## Na2ZnSnO4 (C2221)
MACE-MPA-0+D3(BJ) (machine-learned potential) results
volume: 15.0 Å³/atom

## ordered Ge0.75Si0.25 (P-4m2)
PET-OMAD-S (machine-learned potential) results
volume: 22.0 Å³/atom